DFT results

formula & system & theory & remark & result \\
\hline
interstitial hydrogen near the interface between HfO₂ and Ge(001) & 0.1 Å into the Ge from interface 2, the lower (001) face of Ge against HfO2, bonded to 1 O at charge +1, bonded to 1 O at charge -1 & r2SCAN meta-GGA & one site in one model; shallow levels aren't counted; includes a wider rearrangement of the stack; its depth differs with its charge & stable defect charge state q from VBM to CBM of Ge 1 e \\
monoclinic HfO₂ & Ta_Hf–N_O pair, most stable geometry for each charge state & r2SCAN meta-GGA & not checked against measurements & V_rel (q = 0) -1.9 Å^3; slope of the defect formation energy versus biaxial strain in the (001) plane (tensile positive) for charge state 0 58 meV/%; strain coefficient of the formation energy for uniaxial stress along [100], tension positive, charge state q = 0 11 meV/% \\
P-3m1 HfS₂ doped with 1.7×10^21 cm^-3 Ta on Hf sites (11.1% substitution) & layered crystal in bulk form, neutral dopant superlattice, r2SCAN+rVV10 cell parameters of the undoped host, SOC excluded & LAK on r2SCAN+rVV10 geometries & not checked against measurements & doping-induced shift of the lowest sublevel of the split conduction band edge (majority spin) -0.361 eV; majority-spin spectral weight of the lowest CBM sublevel 74 %; doping-induced conduction band edge shift ΔEc for the second split level from the bottom (majority spin) 0.399 eV; spectral weight of level 2 (second-lowest in energy) of the split conduction band edge, majority spin 22 % \\
a-GaZnO (Ga:Zn = 2:1) & O atom (of a hydroxyl; neighbours Ga at 1.93 Å (which has 5 O), Zn at 2.18 Å (5 O), Zn at 2.24 Å (5 O); H at 0.971 Å; 0.97 Å from the defect) at interstitial H (charge +1; as a hydroxyl; nearest metals Ga at 2.3 Å, Zn at 2.6 Å, Zn at 2.6 Å, Ga at 3.0 Å and Zn at 3.3 Å), 1 eV smearing, energy calibration from the experimental ZnO peak position & r2SCAN with half a core hole & such values missed their lab check; a learned potential made the glass & rising-edge energy at 0.25 Mb in the O K-edge absorption spectrum 534.18 eV; O K-edge XAS intensity-weighted average energy (IWAE, 528–548 eV) 540.13 eV; energy position of peak 1 of 3 in the O K-edge X-ray absorption near-edge structure 536.6 eV; O K-edge absorption peak energy (2nd of 3 peaks) 539.7 eV; energy of the 3rd of 3 peaks in the O K-edge XAS spectrum 543.4 eV \\
Co(CO)3(NO) adsorbed on Al/Co-terminated CoAl(110) precovered with 4.4 CO per nm² & 0.91 nm² cell & rev-vdW-DF2 & - & minimum bond length from adsorbed-species nitrogen to surface aluminum 2.39 Å; longest Co–C bond in the adsorbed species 1.89 Å; longest C–O bond in the adsorbed species 1.25 Å; length of the Co–N bond in the adsorbed state 1.84 Å; length of the N–O bond in the adsorbed state 1.28 Å \\
reaction NH₃* + I* → NH₂* + HI* on Al-terminated Ni₂Al₃(101̄1) & - & r2SCAN+rVV10//rev-vdW-DF2 & the same calculation in rev-vdW-DF2 missed its lab check; the path's real top is probably higher; only an estimate, as no saddle converged & ETS − EIS, with the reactants adsorbed separately as the initial state 2.16 eV \\
a-GaZnO (Ga:Zn = 1:2) & H atom (of a hydroxyl; nearest O at 0.974 and 2.06 Å; its O has Zn at 2.00 Å (which has 5 O), Zn at 2.03 Å (4 O)) at interstitial H (charge -1; as a hydroxyl; nearest metals Zn at 2.4 Å, Zn at 2.4 Å, Zn at 2.7 Å, Zn at 2.9 Å and Ga at 3.3 Å) & LAK on r2SCAN geometries & such values missed their lab check, which had only other elements; a learned potential made the glass; metals trap two of the electrons, and in HSE06 such forms are almost never as stable as charge +1; includes a lasting rearrangement of the glass & C_Q (e²qQ/h) of ²H 0.270 MHz; ηQ 0.10 \\
zinc-blende ZnS & Hᵢ–Hᵢ pair, charge 0, D2d symmetry, local vibrational mode: the highest of 4, mainly a stretch of H-H & r2SCAN meta-GGA & - & single-mode anharmonic fundamental ν01 3996 cm-1; anharmonic first-overtone frequency 7719 cm-1; anharmonic fundamental frequency with both H atoms replaced by D 2884 cm-1; anharmonic H/D frequency ratio 1.386; (ν_anh − ν_harm)/ν_harm -6.2 % \\
amorphous multicomponent oxide with In, Ga and Zn cations in a mole ratio of 2:1:3 & Zn atom (bonded to 4 O; 3.67 Å from the defect) at an O vacancy holding two H (charge +2; as one H on metal and a hydroxyl; the missing O was bonded to 3 In and 1 Zn; nearest metals In at 2.0 Å, Zn at 2.3 Å, In at 2.4 Å, In at 2.8 Å and Zn at 2.8 Å) & LAK on r2SCAN geometries & such values missed their lab check; a learned potential made the glass; the sign means little, as η is near 1 & C_Q(⁶⁷Zn) -19.8 MHz \\
a-InGaO (In:Ga = 1:2) & O atom (bonded to 3 Ga at 1.87 to 2.04 Å), pristine, quenched model 4 & r2SCAN meta-GGA & such values missed their lab check; a learned potential made the glass & C_Q(¹⁷O) 6.06 MHz; ηQ 0.44 \\
AlH(CH3)Cl adsorbed on Al/Cu-terminated η2-CuAl(001) (axes b < c < a) & - & rev-vdW-DF2 & this method missed its lab check on binding energies & Gibbs adsorption energy within the harmonic approximation at 200 °C and 10 Pa -0.69 eV; Gibbs adsorption energy within the harmonic approximation at 300 °C and 10 Pa -0.42 eV; Gibbs adsorption energy within the harmonic approximation at 400 °C and 10 Pa -0.15 eV \\
diffusion of the interstitial Al in bulk WC-type TaN & - & r2SCAN meta-GGA & not checked against measurements & activation barrier for migration 2.73 eV \\
clean α-quartz SiO₂(0001) with siloxane-bridge termination & etch step (*O)3SiF + HF(g) + H2O(g) → (*O)2SiF2 + *OH + H2O(g) (HF breaking the Si-O back bond, with H2O as the proton's relay; once the site has reacted with 1 HF), periodic slab with a lateral area of 1.44 nm² & RPBE//r2SCAN+rVV10 & r2SCAN+rVV10 missed its lab check on barriers & E(TS) − E(adsorbed reactants) 0.83 eV; TS energy relative to isolated reactants 0.54 eV; Ea,rev (from adsorbed products) 0.22 eV \\
the reaction SiBr3CH3* → SiBr3* + CH3* on Si-terminated ZrSi2(021) (axes c < a < b) & - & rev-vdW-DF2 & this method missed its lab check; only an estimate, as no saddle converged; further bonds break past the saddle & activation barrier relative to the adsorbed reactant 1.01 eV; transition-state energy relative to the gas-phase reactant 0.50 eV \\
aqueous [Ru(C5H7O2)(OH)3(H2O)] & octahedral, triplet, ligand bound by 2 carbonyl O; ligand, in any protonation state: acetylacetonate & B3LYP-D4/C-PCM with no outer waters & - & shortest bond length from Ru to the ligand's carbonyl O 1.991 Å; longest bond length from Ru to the ligand's carbonyl O 2.044 Å; Ru–OH distance 1.944 Å; Ru–O(H2O) bond length 2.122 Å \\
clean (1̄11) face of ZrO₂ in the monoclinic phase & surface Zr atom (bonded to 6 O, and to N of the adsorbate; 1.3 Å below the adsorbate-free surface's top heavy atom) beside intact adsorbed SiH2(NEt2)2, adsorption density 0.75 nm⁻² & r2SCAN ΔSCF on r2SCAN+rVV10 geometries & its lab check passed, but had no case like this; its calibration, in a metal, may not carry over; less sure for a transition metal in a compound & Zr 3d5/2 BE (vs. E_vac of the adsorbate-free surface, one-point calibration to experiment) 186.88 eV \\